| compound | symmetry | functional | result |
|---|---|---|---|
| CaBO2(OH) | P21 | r2SCAN meta-GGA | hydrostatic piezoelectric strain constant 0.8 pC/N; minimum principal piezoelectric strain coefficient for a field along the polar axis -1.7 pC/N; highest piezoelectric charge constant in shear 3.0 pC/N; max. thickness-shear k² 0.8 % |
| monoclinic Na₅H₅O₄ | No. 5 | r2SCAN meta-GGA | hydrostatic piezoelectric strain constant 0.2 pC/N; minimum principal piezoelectric strain coefficient for a field along the polar axis -11.7 pC/N; highest piezoelectric charge constant in shear 27.7 pC/N; max. thickness-shear k² 8.7 % |
| hexagonal HgCs₆Se₄ | No. 186 | r2SCAN+rVV10 | hydrostatic piezoelectric strain constant 10.5 pC/N; minimum principal piezoelectric strain coefficient for a field along the polar axis -17.1 pC/N; highest piezoelectric charge constant in shear 47.5 pC/N; max. thickness-shear k² 10.7 % |
| Mg2TiO4 | R3m | r2SCAN meta-GGA | hydrostatic piezoelectric strain constant 2.6 pC/N; minimum principal piezoelectric strain coefficient for a field along the polar axis -1.6 pC/N; highest piezoelectric charge constant in shear 7.8 pC/N; max. thickness-shear k² 3.4 % |
| Rb2SbCl5 | I4mm | r2SCAN+rVV10 | hydrostatic piezoelectric strain constant 2.0 pC/N; minimum principal piezoelectric strain coefficient for a field along the polar axis -0.3 pC/N; highest piezoelectric charge constant in shear 6.1 pC/N; max. thickness-shear k² 0.6 % |
| rhombohedral TaNaO₂ | No. 160 | r2SCAN meta-GGA | hydrostatic piezoelectric strain constant 0.4 pC/N; minimum principal piezoelectric strain coefficient for a field along the polar axis -0.2 pC/N; highest piezoelectric charge constant in shear 3.7 pC/N; max. thickness-shear k² 0.7 % |
| ZrO2 | Pca21 | r2SCAN meta-GGA | hydrostatic piezoelectric strain constant 8.6 pC/N; minimum principal piezoelectric strain coefficient for a field along the polar axis 1.9 pC/N; highest piezoelectric charge constant in shear 8.7 pC/N; max. thickness-shear k² 2.5 % |
| tetragonal NbCs₃F₈ | No. 121 | r2SCAN meta-GGA | hydrostatic piezoelectric strain constant 0.0 pC/N; highest piezoelectric charge constant in shear 21.3 pC/N |
| orthorhombic BaTeF₆ | No. 43 | r2SCAN meta-GGA | hydrostatic piezoelectric strain constant 15.2 pC/N; minimum principal piezoelectric strain coefficient for a field along the polar axis -1.9 pC/N; highest piezoelectric charge constant in shear 15.8 pC/N; max. thickness-shear k² 5.7 % |
| orthorhombic RhO₂H | No. 31 | r2SCAN meta-GGA | hydrostatic piezoelectric strain constant 3.8 pC/N; minimum principal piezoelectric strain coefficient for a field along the polar axis 0.5 pC/N; highest piezoelectric charge constant in shear 2.0 pC/N; max. thickness-shear k² 0.1 % |
| orthorhombic CaLi₂SiO₄ | No. 31 | r2SCAN meta-GGA | hydrostatic piezoelectric strain constant 0.2 pC/N; minimum principal piezoelectric strain coefficient for a field along the polar axis -5.4 pC/N; highest piezoelectric charge constant in shear 43.4 pC/N; max. thickness-shear k² 22.9 % |
| rhombohedral MgH₂ | No. 146 | r2SCAN meta-GGA | hydrostatic piezoelectric strain constant 1.2 pC/N; minimum principal piezoelectric strain coefficient for a field along the polar axis 0.4 pC/N; highest piezoelectric charge constant in shear 5.9 pC/N; max. thickness-shear k² 1.2 % |